Calculated properties

TiNb$_{4}$ (I4/m); r2SCAN; bulk modulus: 159 GPa; shear modulus: 23 GPa; Young's modulus: 67 GPa
YAsS (P4/nmm); PBE; density: 5.22 g/cm³; energy above competing phases: 20 meV/atom; cohesive energy: 4.97 eV/atom; states at Fermi level: 0.068 per eV per atom
Zr$_{3}$Pt$_{3}$Al$_{2}$ (P6$_{3}$/mcm); r2SCAN; net magnetic moment: 0.00 μB per atom
orthorhombic CuHCl2F (Pnma, #62); r2SCAN; volume: 18.1 Å³ per atom
SbBO$_{3}$ (P2$_{1}$/c), no spin; r2SCAN; computed least direct gap: 4.45 eV
BaPtSn$_{2}$Bi (I4mm); r2SCAN; density: 9.05 g/cm³; energy above competing phases: 47 meV/atom; cohesive energy: 3.99 eV/atom; states at Fermi level: 0.21 per eV per atom
ReTc$_{2}$C (P$\bar{6}$m2); r2SCAN; net magnetic moment: 0.00 μB per atom
Ba2FeRuO6 (P63mc); r2SCAN; density: 6.43 g/cm³; cohesive energy: 5.40 eV/atom
BaPd$_{2}$Bi$_{2}$ (P2$_{1}$/m); r2SCAN; density: 9.62 g/cm³; energy above competing phases: -60 meV/atom; cohesive energy: 3.66 eV/atom; states at Fermi level: 0.50 per eV per atom
tetragonal Li8NdC (I4/mmm, #139); r2SCAN+rVV10; formation energy: 0.06 eV per atom
VMoCl$_{6}$ (P$\bar{6}$2m); r2SCAN+U+rVV10; largest atomic moment: 2.08 μB; magnetisation: 0.00 T; lead of parallel spins over the best other order: -90 meV per magnetic atom
Bi$_{2}$GeTe$_{4}$ (R$\bar{3}$m); r2SCAN; net magnetic moment: 0.00 μB per atom
Sr$_{5}$PtPb$_{2}$ (Fmmm); r2SCAN; formation energy: -0.71 eV per atom
LiCuSc$_{2}$Se$_{4}$ (C2/m); r2SCAN+rVV10; formation energy: -1.52 eV per atom
MnVO$_{4}$ (C2/c); r2SCAN+U+rVV10; density: 3.94 g/cm³; energy above competing phases: 15 meV/atom
CoWCl5 (Cmme); r2SCAN+U; largest atomic moment: 2.58 μB; magnetisation: 0.00 T